Computed values

Q: What does DFT-PBEsol give for the band of the rock of CH2 bonded to C and N (mixed with the rock of CH3 bonded to C; 3 modes per cell) at the reacting site after the step Si-H* + Hf(NEtMe)4 → Si-Hf(NEtMe)3* + HNEtMe on dimerized Si(100) slab (2×1 reconstruction, one terminal H per dimer atom) (1.2 nm² per periodic cell) (remark: the product may have lower forms)?
A: The harmonic freq. (intensity-weighted avg.) is 760 cm⁻¹.

Task: estimate the B2GP-PLYP-D3(BJ)//ωB97X-D3(BJ) result for the gas-phase ion-pair formation e⁻ + NbEtCl4 → NbCl4⁻ + C2H5⁺ + e⁻ (remark: not checked against measurements).
Answer: thermodynamic energy threshold E$_{thr}$ at 0 K 7.26 eV

Task: estimate the CCSD(T)//ωB97X-D3(BJ) result for the gas-phase dissociative ionization e⁻ + B2Br4 → BBr2⁺ + BBr2 + 2 e⁻ (parent molecule: diboron tetrabromide) (remark: not checked against measurements).
Answer: thermodynamic energy threshold E$_{thr}$ at 0 K 11.44 eV

Q: What does RPBE//rev-vdW-DF2 give for surface decomposition of SiClF* to SiCl* + F* on the Si termination of TaSi$_{2}$(10$\bar{1}$2) (remark: the surface itself rearranges)?
A: The reaction barrier measured from the adsorbed reactant is 0.54 eV.

Q: What does rev-vdW-DF2 give for SiBr$_{2}$ adsorbed on the Mo (111) facet?
A: The d$_{min}$(Br–Mo), adsorbate Br to surface Mo is 2.63 angstrom, the d$_{min}$(Si–Mo), adsorbate Si to surface Mo is 2.44 angstrom and the d_Br–Si of the adsorbed species is 2.51 angstrom.

Task: estimate the PBEsol with a finer k-mesh on r2SCAN+rVV10 geometries result for a shorted capacitor of wurtzite Al0.67Sc0.33N (0001) between Ti-ended TiN(111) electrodes (8 cation planes thick, ordered alloy with zigzag chains of the rarer cation, at -1% biaxial strain, rock-salt TiN strained to fit the film, abrupt single-domain model) (remark: the same calculation in r2SCAN+rVV10 missed its lab check; the electrode is strained by up to 6.5%; includes any change in the interface's bonding).
Answer: ΔΦ$_{B}$ for electrons (P away from electrode − P toward electrode) -1.02 eV

Task: estimate the r2SCAN on HSE06 geometries result for an Ag atom occupying a Ga lattice site (AgGa) in IGZO (InGaZnO$_{4}$) in P2/m (Ga and Zn ordered in rows, charge +1, spin 1/2, about Cs symmetry, nucleus: O with 2 Ga at 1.89 to 1.91 Å and 1 Zn at 2.02 Å, 2.62 Å from the atom with the most spin, mean of 2 alike) (remark: in a test radical the isotropic part was over 25% off the all-electron value).
Answer: ¹⁷O isotropic hyperfine coupling constant -3.90 MHz and uniaxial hyperfine constant b of the oxygen-17 nucleus (A∥ = a + 2b) -6.60 MHz

Q: What does r2SCAN-D4/SMD//B3LYP-D4 give for the Si–H bond-breaking reaction of the model silicon cluster SiH(SiH$_{3}$)$_{2}$-H with water in the aqueous phase (no further explicit waters, etchant at 1 mol/L, direct path with no adduct) (remark: this method missed its lab check)?
A: The ΔG of the reactant complex vs. separated reactants (25 °C) is 10.7 kJ mol⁻¹, the ΔG$_{TS}$ relative to the free reactants at 25 °C (Si–O formed, Si–H broken, H transferred) is 167.6 kJ mol⁻¹ and the relative Gibbs energy of the post-reaction complex (25 °C, separated reactants as zero) is -32.7 kJ mol⁻¹.

Task: estimate the r2SCAN+rVV10//rev-vdW-DF2 result for O$_{3}$* dissociation to O$_{2}$* and O* on the Ru(0001) surface with 1.3 preadsorbed EtCp ligands per nm² (slab cell with a surface area of 1.59 nm²) (remark: the same calculation in rev-vdW-DF2 missed its lab check on clean surfaces' barriers; no saddle, as the path falls straight to the products; a reactant or product has no intact minimum; further bonds break past the saddle).
Answer: energy of the highest point on the proposed path relative to the gas-phase reactant -4.03 eV

Task: estimate the DFT-r2SCAN result for wurtzite GaN with Ca on 25% of the cation sites and Ti on 25% of the cation sites (stress-free, one quasi-random Ga24Ca12Ti12N48 cell) (remark: not checked against measurements).
Answer: c-axis longitudinal acoustic velocity with piezoelectric stiffening 6.81 km/s

Task: estimate the transition-state theory on ωB97M-V//r2SCAN+rVV10 result for the reaction O-H* + IMe → O* and (IMe·H)* (IMe = 1,3-dimethylimidazol-2-ylidene) on amorphous HfO$_{2}$ with 6.7 OH per 100 Å² of surface (at a gas pressure of 10 Pa, in a 1.19 nm² simulation cell) (remark: r2SCAN+rVV10 missed its lab check on sticking probabilities; no saddle was found; one patch of a glass that a learned potential made; the product can fall back, so it assumes a further step that takes 1 s).
Answer: log10(r$_{net}$ / s⁻¹) per site at 150 °C, competing reactions neglected -4.4, log10(r$_{net}$ / s⁻¹) per site at 250 °C, competing reactions neglected -3.5, log10(r$_{net}$ / s⁻¹) per site at 350 °C, competing reactions neglected -3.3 and log10(r$_{net}$ / s⁻¹) per site at 450 °C, competing reactions neglected -4.5

Task: estimate the PBEsol + harmonic transition-state theory on rescaled r2SCAN geometries and vibrations result for migration of the Cl interstitial in metallic rhodium (Rh) in Fm$\bar{3}$m (in 1 bar HCl + 1 bar H$_{2}$, dilute limit assumed, compound phases excluded) (remark: not checked against measurements; the small cell strains the interstitial, raising its energy; the small cell strains the saddle, raising its energy).
Answer: common logarithm of the permeability coefficient in atoms per metre per second at 100 °C -87.9, common logarithm of the permeability coefficient in atoms per metre per second at 400 °C -41.1 and common logarithm of the permeability coefficient in atoms per metre per second at 800 °C -19.4

Q: What does TASK on r2SCAN geometries give for Al-substituted ZnO (P63mc, Zn-site dopant fraction 1.39%, dopant density 5.9×10²⁰ cm⁻³) (periodically doped with neutral impurities, r2SCAN cell parameters from before doping, excluding SOC) (remark: the same calculation in HSE06 missed its lab check)?
A: The computed shift in bandgap energy from the undoped to the doped crystal (host-like band edges) is -0.015 eV.

Q: What does ωB97X-D3(BJ) give for gaseous RhCl2Br (name: bromodichlororhodium) (remark: a ground state's spin is unsure)?
A: The energy of zero-point vibrations is 0.090 eV.

Task: estimate the DFT-r2SCAN result for an O atom (bonded to 3 In and 1 Zn; 3.29 Å from the defect) at interstitial H (charge -1; as a hydroxyl; nearest metals Zn at 2.5 Å, Zn at 2.6 Å, Zn at 2.7 Å, In at 2.8 Å and Zn at 3.0 Å) in amorphous indium-zinc oxide (1:1 In:Zn) (remark: not checked against measurements; a learned potential made the glass; it may ionize in a larger cell; metals trap two of the electrons, and in HSE06 such forms are almost never as stable as charge +1; includes a lasting rearrangement of the glass; without the cell's charged background, about 0.2 eV higher per unit of positive charge; with the core hole its sign may differ).
Answer: initial-state O 1s binding energy relative to the average for oxygen in the defect-free film 0.18 eV and initial-state O 1s core-level shift (CLS) from the same atom's binding energy in the pristine structure 0.23 eV

Q: What does DFT-PBEsol give for the band of the Al-N stretch of NH2 bonded to Al (mixed with the motion of the slab's own bonds; wag of NH2 bonded to Al; the lower in wavenumber of 2 such; 11 modes per cell) on AlN(0001) with three NH$_{2}$ and one NH$_{3}$ per four surface Al atoms (one adsorbate on each) (1.0 nm² per periodic cell) (remark: not checked against measurements; the slab has an unscreened polarization field; rough, from few k-points)?
A: The per-cell infrared absorption intensity summed over x and y in the surface plane is 350 km/mol.

Q: What does PBE0-D3(BJ)//ωB97X-D3(BJ) give for the gas-phase dissociative ionization e⁻ + SeHMe → SeH + CH3⁺ + 2 e⁻ (remark: not checked against measurements)?
A: The thermodynamic energy threshold E$_{thr}$ at 0 K is 12.64 eV.

Q: What does HSE06 on r2SCAN+rVV10 geometries give for a free-standing (100) film of 6 cation layers cut from monoclinic (P21/c) Hf0.5Zr0.5O2 (Hf and Zr in alternate planes, with 2 H2O taken up on each face per 27 Å² cell) (remark: not checked against measurements; sensitive to the arrangement of H)?
A: The magnitude of the vacuum-level step across the film is 0.00 eV and the ionization energy shift with respect to the bare film (referenced to the bulk band edge, average of both faces) is -1.06 eV.

Q: What does rev-vdW-DF2 give for the band of the Mo-F stretch of F bonded to Mo (mixed with the bend of OH bonded to two Al; the higher in wavenumber of 2 such; one mode per cell) at the reacting site before the step O-H* + O-MoF5* → (O)2MoF4* + HF (earlier: MoF6 binds at O-H and loses F as HF) on OH-terminated α-Al$_{2}$O$_{3}$(0001) with 15.3 bridging OH nm⁻² (1.4 nm² per periodic cell) (remark: not checked against measurements)?
A: The absolute IR intensity A per cell (E-field perpendicular to the surface) is 78 km/mol.

Task: estimate the ωB97X-D3(BJ) result for the gas-phase reaction SiCl(CH3)3 + HOSiH2OSiH2OH → Si(CH3)3(OSiH2OSiH2OH) + HCl (second reactant: a molecular model of a pair of neighbouring silanols; surface modeled: silica).
Answer: r(Si–Cl) of the reacting bond in the first reactant 2.08 angstrom, Mayer bond order (MBO) of the reactive Si–Cl bond in the first reactant 1.09, Hirshfeld charge q_Si in reactant 1 0.39 e, H-O distance (shorter reacting bond in the second reactant) 0.96 Å, H-O Mayer bond order (shorter reacting bond in the second reactant) 0.94 and H-O distance (longer reacting bond in the second reactant) 0.97 Å

Q: What does r2SCAN+rVV10//rev-vdW-DF2 give for the reaction Ta((CH3)3CN)(N(CH3)2)(NH3)* → Ta((CH3)3CN)(HN(CH3)2)(NH2)* on N-terminated ε-TaN(10-11) (remark: this method puts whole depositions too far uphill)?
A: The energy of reaction with all species adsorbed separately is -0.16 eV.

Task: estimate the B3LYP-D4/C-PCM result for the second transition state in the aqueous cleavage of the Si-N bond of SiF2-NH in the ring SiF2NH(SiH2NH)2 (a cluster model of silicon nitride) by F⁻ (3 further explicit waters, etchant at 1 mol/L, associative path; at this point: 2 H transfers).
Answer: length of the Si–N bond to the leaving group 1.873 angstrom and magnitude of the imaginary wavenumber 762 cm⁻¹

Task: estimate the DFT-HSE06 result for interstitial Ru in anatase TiO2 in I41/amd (remark: a lower state may be missing; the guest may have taken a host atom's site; this method missed its lab check on levels).
Answer: emission linewidth at 300 K for electron capture by the +5 charge state 0.64 eV

Q: What does harmonic transition-state theory on r2SCAN+rVV10//rev-vdW-DF2 give for surface decomposition of Al(C$_{2}$H$_{5}$)$_{2}$F* to Al(C$_{2}$H$_{5}$)$_{2}$* + F* on the Al termination of Al$_{3}$Ti(110) (remark: the same calculation in rev-vdW-DF2 missed its lab check on barriers)?
A: The log10 of the forward rate coefficient in s⁻¹ at 200 °C is 6.6, the log10 of the forward rate coefficient in s⁻¹ at 300 °C is 7.7, the log10 of the forward rate coefficient in s⁻¹ at 400 °C is 8.5, the log₁₀(k_−1/s⁻¹), reverse step, per site with θ = 1 for each reacting adsorbate, T = 300 °C is 9.9 and the common logarithm of the reaction probability per molecule striking the surface from the gas at 300 °C is 0.0.

Q: What does r2SCAN-D4//PBE0-D3(BJ) give for the gas-phase reaction TeH(SH) → TeH + SH (remark: not checked against measurements; spin-orbit coupling is treated only roughly)?
A: The enthalpy of bond dissociation at 298 K is 208.9 kJ mol⁻¹.

Task: estimate the r2SCAN+rVV10 result for 4H-SiC(0001), with one H on each top Si atom, after adsorbing 1.0 HF per nm² (0.98 nm² cell) (remark: a rebuilt layer, which a real surface needn't reach; on the hexagonally stacked one of this polytype's two terraces; this method missed its lab check on level shifts).
Answer: modification-induced vacuum level shift, measured against the potential deep inside the slab 0.10 eV

Task: estimate the HSE06 on r2SCAN+rVV10 geometries result for Mg_Al substitutional defect at the 180° DW on (10$\bar{1}$0) in wz-AlN (zigzag inversion domain boundary IDB*, -2% biaxial strain in the basal plane, charge state -1, one defect per 92 Å² of wall area, wall kept planar as it moves) (remark: not checked against measurements).
Answer: DW migration barrier, defect-free, same wall area 3.769 eV

Q: What does DFT-r2SCAN give for Zn-doped GaN (P63mc, 2.78% of Ga sites substituted, 1.2×10²¹ cm⁻³) (periodically doped with neutral impurities, r2SCAN cell parameters from before doping, excluding SOC) (remark: not checked against measurements)?
A: The doping shift ΔE$_{v}$ of the lowest-energy component of the split VB edge is -0.307 eV, the spectral weight (SW) of the lowest of the levels split from the top of the valence band is 17 %, the doping-induced shift of the second-lowest VBM-derived level is 0.148 eV and the VBM spectral weight (second split component from the bottom) is 81 %.

Task: estimate the ωB97M-V//ωB97X-D3(BJ) result for the gas-phase dissociative electron attachment e⁻ + GeCl2(OMe) → GeCl2 + OCH3⁻ (remark: not checked against measurements).
Answer: thermodynamic energy threshold E$_{thr}$ at 0 K 0.12 eV

Task: estimate the RPBE result for an O vacancy near the interface of SiO$_{2}$ on 4H-SiC, polar (0001)/(000-1) faces (3.1 Å into the amorphous SiO2 from interface 1, the Si face, (0001), of 4H-SiC against SiO2, total charge 0, reaction: Si-Si + H2O → Si-OH + H-Si) (remark: one path at one site in one model; not checked against measurements).
Answer: relative energy of the initial state (zero: separated neutral site and H$_{2}$O gas molecule) 0.49 eV and final-state energy relative to the isolated neutral site and gas-phase H$_{2}$O -0.10 eV

Task: estimate the rev-vdW-DF2 on r2SCAN+rVV10 geometries result for free-standing defect-free H-phase MoS$_{2}$ monolayer with one Al adatom, at 4% biaxial tensile strain (remark: the same calculation in r2SCAN+rVV10 missed its lab check).
Answer: E$_{sheet}$ + E$_{free}$ atom − E$_{sheet}$+atom at the most stable site 2.08 eV and transition-state energy relative to the isolated atom, for passage through the sheet 0.32 eV

Task: estimate the rev-vdW-DF2//r2SCAN+rVV10 result for the reaction EtOH → OEt* + H* (by O-H scission; EtOH = ethanol) on amorphous Ta$_{2}$O$_{5}$ with 4.7 OH per 100 Å² of surface (in-plane cell area 1.27 nm²) (remark: r2SCAN+rVV10 missed its lab check on barriers; a lower path may exist; one patch of a glass that a learned potential made; the slab has a lower form).
Answer: barrier height measured from the adsorbed state 0.66 eV and TS energy relative to separated reactants -0.39 eV